DFT results

| formula | symmetry | case | method | remark | result |
|---|---|---|---|---|---|
| TaHf2Mg3N6 | C2/m | neutral oxygen at an interstitial site (O_i), 36-atom supercell | SOGGA | - | density of electronic states g(E) within roughly 0.4 eV on either side of the Fermi level 0.091 states/eV per atom |
| Tl5LaTe4 | C2/m | (0 1 0) surface, thickness t = 9.2 Å | PBEsol | - | conduction band minimum below the vacuum level 3.34 eV |
| K3NiO2 | P41212 | neutral Ni interstitial, 24-atom cell | r2SCAN | - | calculated widest DOS gap near the Fermi level E_F 0.422 eV; calculated E_LUMO − E_HOMO 0.311 eV |
| SnNi2Sc5 | Fmmm | neutral antisite nickel on the tin sublattice (Ni_Sn), vs. pure elements, 32 atoms/cell | r2SCAN | - | energy of formation 1.40 eV |
| BaLiOH | P4/nmm | neutral vacant hydrogen site (Va_H), vs. pure elements, 32 atoms/cell | r²SCAN+D3(BJ) | - | energy of formation 1.41 eV |
| Y5IrZn4 | P4/mmm | (110) surface, 4.9 Å film | r2SCAN | - | work function 3.26 eV |
| TiZrN | Pmn21 | - | r2SCAN | - | density of electronic states g(E) within roughly 0.2 eV on either side of the Fermi level 0.456 states/eV per atom |
| Ag3CsF6 | P1 | cadmium atom occupying a silver lattice site (Cd_Ag) (site 1 of 3), site fraction 1/9 | PBEsol | doubtful | M_tot per cell 0.416 μ_B; maximum atom-resolved spin moment 0.070 μ_B |
| PdIrGe2 | Pmn21 | (1 0 0) surface, thickness t = 5.4 Å | PBEsol | - | γ_surf 1.67 J/m^2 |
| Bi2AuY | - | (101) thin film, thickness ≈ 8 Å, indexed as {112} in the underlying tetragonal cell, Sb substituted for the outermost Bi | HSE06 | - | calculated band gap E_g 0.00 eV |
| ilmenite-type ZnSnO3 | R-3 | Rh substituting for Zn, 1 in 8 | vdW-DF3-opt2 | doubtful: it includes the strain energy of another functional's geometry | ΔE_sub 2.94 eV |
| Y4Sb3Bi | Pm-3m | tellurium atom occupying a bismuth lattice site (Te_Bi), site fraction 1/4 | HSE06 | doubtful: it includes the strain energy of another functional's geometry | ΔE_sub -1.28 eV |